Relaxed structures from a DFT study of interstitial N at the 30° Shockley partial in C (Fd-3m)

They can include metastable forms and reference structures, such as a clean host or a free molecule. Learned potentials proposed many of the starting structures, and made any amorphous part.

The defect in the dipole's cell (C576N, charge -1), relaxed in r2SCAN:
577
Lattice="13.4648 -12.3769 0.6472 12.7765 12.3769 -0.4994 0 0 10.0687" pbc="T T T"
C 7.857 5.918 -0.174
C 10.81 3.85 -0.054
C 16.608 4.391 -0.065
C 12.256 5.908 -0.053
C 16.603 5.919 -0.08
C 9.332 6.424 -0.107
C 18.048 6.439 -0.122
C 9.347 7.971 -0.09
C 9.399 1.783 -0.021
C 13.764 1.802 0.019
C 10.844 2.309 -0.014
C 15.195 2.325 0
C 15.17 3.864 -0.036
C 12.263 4.367 -0.042
C 13.71 6.422 -0.048
C 13.721 7.961 -0.036
C 10.824 8.481 -0.045
C 15.171 8.472 -0.044
C 10.87 10.025 0.001
C 15.198 10.011 -0.01
C 12.341 10.543 0.027
C 8.115 -0.292 0.135
C 12.39 -0.262 0.09
C 16.698 -0.234 0.105
C 9.505 0.237 0.079
C 13.818 0.257 0.073
C 8.141 -1.855 0.208
C 16.827 -1.781 0.183
C 18.381 -4.353 0.31
C 6.735 -3.941 0.314
C 6.735 -2.455 0.304
C 5.277 -4.425 0.377
C 19.856 -3.821 0.38
C 19.852 -2.238 0.362
C 3.855 -1.858 0.467
C 21.38 -1.771 0.588
C 3.889 -0.28 0.557
C 2.511 0.252 0.618
C 2.632 1.817 0.738
C 25.89 -0.265 0.753
C 21.504 -0.219 0.826
C 24.471 0.26 0.78
C 4.131 2.32 0.802
C 4.161 3.867 0.863
C 21.657 2.38 0.988
C 21.675 3.907 1.008
C 5.643 4.362 0.978
C 7.121 6.449 1.046
C 20.209 1.923 1.129
C 8.606 3.843 1.141
C 18.768 4.443 1.136
C 18.77 5.949 1.123
C 6.027 -0.436 1.201
C 7.182 1.746 1.156
C 8.636 2.295 1.189
C 17.343 2.361 1.231
C 12.997 3.855 1.229
C 17.331 3.896 1.191
C 10.069 4.363 1.181
C 14.442 4.373 1.221
C 10.063 5.908 1.169
C 14.434 5.91 1.208
C 11.527 6.422 1.199
C 15.881 6.427 1.19
C 11.543 7.965 1.214
C 15.889 7.958 1.196
C 13.006 8.478 1.232
C 18.862 -0.198 1.332
C 11.651 0.251 1.338
C 15.966 0.27 1.334
C 11.587 1.794 1.271
C 15.922 1.819 1.27
C 13.027 2.314 1.265
C 13.044 10.021 1.271
C 14.5 10.538 1.275
C 11.749 -10.547 1.372
C 13.207 -10.03 1.378
C 13.238 -8.487 1.425
C 14.701 -7.974 1.444
C 13.23 -3.861 1.444
C 13.194 -2.32 1.413
C 10.285 -1.817 1.421
C 14.633 -1.8 1.408
C 10.223 -0.273 1.364
C 14.553 -0.254 1.351
C 7.346 0.203 1.352
C 20.196 0.44 1.439
C 10.345 -7.965 1.467
C 10.35 -6.431 1.48
C 14.711 -6.43 1.465
C 11.797 -5.916 1.46
C 16.176 -5.916 1.498
C 11.785 -4.378 1.453
C 16.166 -4.368 1.489
C 8.884 -3.883 1.498
C 17.629 -3.844 1.53
C 8.86 -2.346 1.466
C 17.593 -2.296 1.486
C 19.05 -1.743 1.517
C 19.118 -6.447 1.621
C 7.451 -5.932 1.566
C 7.449 -4.415 1.559
C 6.01 -1.908 1.551
C 20.596 -4.36 1.686
C 4.556 -3.912 1.659
C 4.574 -2.39 1.672
C 22.082 -3.871 1.795
C 22.113 -2.323 1.846
C 4.742 0.215 1.792
C 23.62 -1.823 1.908
C 1.792 -0.27 1.857
C 0.376 0.257 1.888
C 23.745 -0.259 2.016
C 22.356 0.272 2.068
C 4.867 1.768 2.058
C 22.385 1.849 2.185
C 6.385 2.25 2.304
C 6.384 3.826 2.287
C 20.954 4.423 2.296
C 7.856 5.921 2.341
C 19.496 2.456 2.38
C 19.493 3.946 2.368
C 7.857 4.356 2.358
C 16.604 5.923 2.44
C 9.329 6.429 2.406
C 18.05 6.445 2.399
C 9.343 7.981 2.421
C 9.39 1.781 2.499
C 13.765 1.802 2.538
C 18.083 1.857 2.478
C 10.84 2.307 2.505
C 15.197 2.326 2.52
C 10.808 3.849 2.463
C 15.171 3.865 2.483
C 12.263 4.366 2.476
C 16.61 4.393 2.454
C 12.256 5.907 2.464
C 13.71 6.423 2.469
C 13.724 7.963 2.48
C 10.82 8.484 2.47
C 15.177 8.475 2.472
C 10.861 10.028 2.515
C 15.212 10.016 2.504
C 12.335 10.544 2.542
C 13.916 -10.551 2.622
C 12.394 -0.262 2.609
C 16.715 -0.238 2.606
C 9.465 0.239 2.61
C 13.82 0.257 2.593
C 18.112 0.293 2.553
C 11.046 -10.02 2.66
C 15.388 -10.034 2.65
C 11.067 -8.48 2.703
C 15.424 -8.491 2.703
C 12.519 -7.969 2.695
C 12.526 -6.429 2.714
C 13.981 -5.915 2.719
C 9.615 -4.389 2.744
C 13.969 -4.373 2.712
C 11.054 -3.867 2.712
C 15.422 -3.856 2.726
C 11.022 -2.327 2.681
C 15.384 -2.314 2.69
C 8.118 -1.836 2.73
C 12.455 -1.806 2.66
C 16.83 -1.785 2.699
C 8.023 -0.301 2.663
C 16.899 -7.985 2.755
C 8.18 -6.438 2.798
C 16.911 -6.433 2.775
C 9.625 -5.921 2.753
C 18.383 -5.92 2.842
C 18.381 -4.356 2.828
C 6.715 -3.897 2.837
C 6.702 -2.353 2.826
C 5.274 -4.413 2.898
C 19.858 -3.827 2.895
C 19.86 -2.258 2.876
C 3.89 -1.857 2.981
C 21.403 -1.781 3.097
C 3.997 -0.299 3.061
C 2.561 0.247 3.116
C 20.27 0.43 3.177
C 2.645 1.813 3.249
C 25.883 -0.264 3.273
C 21.594 -0.226 3.288
C 24.464 0.262 3.301
C 4.137 2.312 3.314
C 4.165 3.864 3.377
C 20.253 1.903 3.548
C 21.678 2.391 3.487
C 21.684 3.911 3.521
C 5.645 4.361 3.494
C 18.78 4.421 3.647
C 18.777 5.938 3.638
C 7.122 6.449 3.563
C 7.16 1.739 3.683
C 8.629 2.29 3.708
C 17.366 2.348 3.739
C 8.601 3.841 3.658
C 12.997 3.855 3.746
C 17.342 3.885 3.703
C 10.067 4.362 3.697
C 14.442 4.373 3.738
C 10.062 5.908 3.683
C 14.434 5.91 3.726
C 11.528 6.421 3.714
C 15.88 6.426 3.708
C 11.544 7.963 3.728
C 15.887 7.956 3.715
C 13.008 8.477 3.745
C 18.965 -0.2 3.777
C 11.654 0.25 3.848
C 15.991 0.268 3.845
C 11.588 1.795 3.787
C 15.937 1.815 3.782
C 13.028 2.314 3.781
C 13.049 10.02 3.781
C 14.505 10.538 3.785
C 11.75 -10.545 3.892
C 13.208 -10.028 3.897
C 13.239 -8.485 3.943
C 13.196 -2.319 3.93
C 10.286 -1.817 3.933
C 14.637 -1.799 3.925
C 10.229 -0.272 3.872
C 14.565 -0.255 3.866
C 7.27 0.202 3.938
C 10.35 -7.961 3.984
C 14.702 -7.972 3.962
C 10.353 -6.429 3.998
C 14.712 -6.428 3.983
C 11.799 -5.915 3.978
C 16.177 -5.914 4.015
C 11.787 -4.377 3.971
C 16.169 -4.365 4.007
C 8.885 -3.885 4.01
C 13.232 -3.86 3.962
C 17.636 -3.84 4.047
C 8.861 -2.347 3.978
C 17.606 -2.289 4
C 19.081 -1.737 4.026
C 19.119 -6.448 4.138
C 7.454 -5.937 4.074
C 7.45 -4.418 4.066
C 20.597 -4.36 4.206
C 4.552 -3.915 4.183
C 4.564 -2.397 4.209
C 5.985 -1.905 4.162
C 22.083 -3.872 4.312
C 22.117 -2.326 4.366
C 23.618 -1.823 4.427
C 1.81 -0.271 4.358
C 4.663 0.222 4.375
C 0.397 0.257 4.387
C 5.972 -0.433 4.525
C 23.724 -0.257 4.537
C 22.291 0.284 4.579
C 4.845 1.778 4.587
C 22.365 1.846 4.702
C 6.378 2.262 4.824
C 6.381 3.83 4.806
C 20.959 4.411 4.812
C 19.534 2.362 4.886
C 19.515 3.899 4.872
C 7.856 4.358 4.875
C 7.857 5.921 4.859
C 9.332 6.426 4.92
C 18.052 6.434 4.912
C 9.349 7.971 4.934
C 9.399 1.783 5.013
C 18.112 1.838 4.984
C 10.843 2.309 5.02
C 15.202 2.323 5.031
C 10.81 3.851 4.98
C 15.174 3.863 4.997
C 12.263 4.367 4.993
C 16.614 4.387 4.966
C 12.255 5.908 4.981
C 16.606 5.917 4.953
C 13.709 6.422 4.986
C 13.721 7.961 4.998
C 10.827 8.479 4.982
C 15.171 8.473 4.99
C 10.878 10.02 5.024
C 15.198 10.012 5.024
C 13.925 -10.55 5.135
C 12.392 -0.263 5.124
C 16.76 -0.239 5.101
C 9.505 0.237 5.114
C 13.822 0.256 5.106
C 18.2 0.305 5.05
C 13.767 1.801 5.052
C 12.349 10.542 5.051
C 11.041 -10.024 5.18
C 15.393 -10.034 5.165
C 11.066 -8.482 5.222
C 15.427 -8.491 5.219
C 12.519 -7.969 5.214
C 12.526 -6.429 5.231
C 13.982 -5.914 5.236
C 13.971 -4.372 5.229
C 11.053 -3.867 5.23
C 15.426 -3.853 5.243
C 11.02 -2.327 5.198
C 15.391 -2.31 5.204
C 8.141 -1.855 5.243
C 12.454 -1.806 5.176
C 16.843 -1.781 5.211
C 8.115 -0.293 5.17
C 16.901 -7.986 5.271
C 8.179 -6.44 5.315
C 16.913 -6.432 5.292
C 9.625 -5.922 5.271
C 9.613 -4.389 5.262
C 18.384 -4.354 5.346
C 6.735 -3.942 5.349
C 6.735 -2.455 5.339
C 18.384 -5.919 5.36
C 5.279 -4.427 5.412
C 19.86 -3.823 5.416
C 19.865 -2.246 5.398
C 3.855 -1.857 5.501
C 21.398 -1.78 5.616
C 3.89 -0.279 5.591
C 2.512 0.253 5.651
C 25.914 -0.265 5.769
C 21.571 -0.242 5.805
C 24.512 0.26 5.791
C 2.633 1.818 5.772
C 4.131 2.32 5.837
C 4.162 3.867 5.898
C 21.671 2.374 6.023
C 21.683 3.9 6.045
C 5.644 4.363 6.013
C 20.24 1.903 6.138
C 18.778 5.93 6.148
C 7.122 6.452 6.081
C 6.027 -0.436 6.236
C 7.182 1.746 6.19
C 8.636 2.296 6.223
C 17.365 2.345 6.247
C 8.605 3.844 6.175
C 17.343 3.88 6.213
C 10.069 4.364 6.214
C 18.781 4.41 6.154
C 10.063 5.91 6.202
C 14.435 5.909 6.242
C 11.528 6.422 6.233
C 15.882 6.425 6.223
C 11.544 7.965 6.247
C 15.889 7.957 6.23
C 18.911 -0.2 6.343
C 15.997 0.269 6.347
C 11.588 1.794 6.304
C 15.939 1.814 6.29
C 13.029 2.313 6.297
C 12.998 3.854 6.262
C 14.444 4.372 6.253
C 13.006 8.479 6.265
C 13.047 10.022 6.304
C 14.501 10.538 6.309
C 11.761 -10.547 6.404
C 13.213 -10.027 6.412
C 13.198 -2.319 6.446
C 14.64 -1.799 6.438
C 10.223 -0.273 6.398
C 14.569 -0.255 6.372
C 7.346 0.203 6.387
C 11.652 0.25 6.372
C 20.287 0.406 6.401
C 13.241 -8.485 6.46
C 10.348 -7.965 6.504
C 14.703 -7.972 6.479
C 10.352 -6.432 6.516
C 14.713 -6.428 6.5
C 11.799 -5.916 6.495
C 16.178 -5.914 6.533
C 11.787 -4.378 6.487
C 16.171 -4.366 6.524
C 8.884 -3.886 6.533
C 13.233 -3.86 6.478
C 8.86 -2.347 6.501
C 17.608 -2.291 6.519
C 10.285 -1.818 6.455
C 7.453 -5.94 6.598
C 7.449 -4.419 6.593
C 17.636 -3.84 6.565
C 6.01 -1.908 6.585
C 19.074 -1.738 6.556
C 19.119 -6.446 6.656
C 20.6 -4.356 6.726
C 4.557 -3.914 6.693
C 4.574 -2.391 6.706
C 22.096 -3.885 6.821
C 4.74 0.215 6.827
C 22.152 -2.36 6.875
C 23.654 -1.836 6.928
C 1.795 -0.27 6.891
C 0.382 0.258 6.921
C 23.825 -0.271 7.008
C 22.475 0.244 7.041
C 4.866 1.768 7.092
C 22.392 1.816 7.221
C 6.385 2.25 7.338
C 6.384 3.827 7.322
C 20.951 4.41 7.331
C 19.483 2.429 7.422
C 19.492 3.925 7.399
C 7.857 4.357 7.393
C 7.857 5.921 7.377
C 9.332 6.427 7.442
C 18.052 6.435 7.427
C 9.39 1.782 7.533
C 18.073 1.853 7.506
C 10.841 2.307 7.539
C 15.203 2.323 7.546
C 10.809 3.85 7.497
C 15.174 3.862 7.513
C 12.263 4.367 7.51
C 16.614 4.386 7.482
C 12.256 5.908 7.498
C 16.606 5.917 7.469
C 13.711 6.423 7.503
C 9.349 7.974 7.459
C 13.723 7.963 7.515
C 10.825 8.482 7.506
C 15.177 8.475 7.507
C 15.211 10.016 7.539
C 12.398 -0.262 7.639
C 16.717 -0.235 7.624
C 9.466 0.239 7.644
C 13.828 0.257 7.62
C 18.107 0.304 7.586
C 13.769 1.801 7.567
C 10.873 10.025 7.551
C 12.341 10.542 7.579
C 13.919 -10.55 7.657
C 11.048 -10.022 7.698
C 15.389 -10.033 7.685
C 11.067 -8.484 7.74
C 15.425 -8.49 7.738
C 12.519 -7.969 7.732
C 12.526 -6.429 7.749
C 13.97 -4.372 7.746
C 11.054 -3.869 7.746
C 11.023 -2.328 7.715
C 15.388 -2.312 7.722
C 12.457 -1.806 7.692
C 16.835 -1.78 7.728
C 8.023 -0.301 7.697
C 16.9 -7.984 7.789
C 8.179 -6.446 7.833
C 16.912 -6.431 7.81
C 9.623 -5.925 7.788
C 13.981 -5.914 7.753
C 9.615 -4.392 7.779
C 15.425 -3.854 7.76
C 8.118 -1.836 7.764
C 20.561 0.098 7.765
C 18.384 -5.917 7.878
C 5.275 -4.418 7.928
C 18.387 -4.351 7.865
C 6.715 -3.9 7.87
C 19.863 -3.82 7.942
C 6.702 -2.354 7.86
C 19.887 -2.206 7.919
C 3.889 -1.857 8.016
C 21.506 -1.849 8.135
C 3.994 -0.299 8.097
C 21.793 -0.343 8.201
C 2.558 0.247 8.153
C 25.89 -0.265 8.313
C 24.478 0.258 8.335
C 2.644 1.813 8.284
C 4.136 2.312 8.349
C 4.165 3.864 8.412
C 21.633 2.351 8.545
C 5.645 4.361 8.528
C 21.665 3.891 8.559
C 7.122 6.449 8.6
C 7.16 1.739 8.717
C 20.126 1.964 8.714
C 8.629 2.29 8.743
C 8.602 3.841 8.693
C 17.335 3.887 8.738
C 10.068 4.362 8.732
C 18.772 4.423 8.684
C 10.063 5.908 8.72
C 18.774 5.937 8.669
C 15.88 6.425 8.74
C 15.887 7.955 8.748
C 11.589 1.795 8.819
C 15.928 1.817 8.816
C 13.029 2.314 8.814
C 17.35 2.352 8.776
C 12.998 3.854 8.779
C 14.443 4.372 8.77
C 14.434 5.909 8.759
C 11.528 6.421 8.751
C 11.544 7.964 8.766
C 13.007 8.478 8.783
C 13.047 10.021 8.821
C 14.503 10.538 8.823
C 11.752 -10.549 8.927
C 13.208 -10.029 8.933
C 10.231 -0.272 8.905
C 14.56 -0.254 8.897
C 18.788 -0.135 8.929
C 11.656 0.25 8.88
C 15.979 0.271 8.877
N 19.978 0.58 8.873
C 13.238 -8.486 8.978
C 10.34 -7.973 9.02
C 14.701 -7.972 8.997
C 10.347 -6.436 9.032
C 14.712 -6.428 9.017
C 11.796 -5.919 9.012
C 16.178 -5.913 9.05
C 11.785 -4.379 9.005
C 16.169 -4.363 9.041
C 8.885 -3.885 9.043
C 13.231 -3.861 8.995
C 8.861 -2.347 9.012
C 13.195 -2.319 8.964
C 17.605 -2.279 9.036
C 10.287 -1.817 8.966
C 14.636 -1.799 8.957
C 7.27 0.202 8.971
C 7.452 -5.938 9.107
C 7.449 -4.419 9.099
C 17.636 -3.834 9.082
C 19.078 -1.701 9.08
C 19.119 -6.447 9.172
C 20.599 -4.361 9.243
C 4.552 -3.917 9.215
C 4.564 -2.398 9.242
C 5.984 -1.905 9.196
C 22.09 -3.884 9.362
C 22.144 -2.351 9.415
C 1.803 -0.271 9.399
C 4.662 0.221 9.41
C 0.386 0.257 9.431
C 23.625 -1.829 9.472
C 5.972 -0.433 9.559
C 23.716 -0.26 9.587
C 22.282 0.275 9.606
C 4.845 1.777 9.621
C 22.348 1.83 9.738
C 6.381 3.829 9.84
C 6.377 2.261 9.858
C 19.484 3.943 9.943
C 7.857 4.356 9.911
C 20.946 4.418 9.852
C 19.467 2.447 9.982
C 18.06 1.865 10.053
C 13.921 -10.551 10.172
C 11.031 -10.029 10.213
C 15.391 -10.035 10.2
C 12.515 -7.972 10.247
C 11.019 -2.327 10.232
C 15.383 -2.313 10.24
C 12.453 -1.806 10.21
C 18.082 0.312 10.15
C 11.06 -8.487 10.256
C 15.426 -8.491 10.253
C 16.9 -7.986 10.305
C 8.176 -6.436 10.35
C 12.524 -6.431 10.265
C 16.912 -6.433 10.326
C 9.622 -5.922 10.305
C 13.98 -5.915 10.27
C 9.612 -4.389 10.295
C 13.968 -4.374 10.263
C 11.052 -3.867 10.264
C 15.422 -3.855 10.277
C 18.383 -5.919 10.393
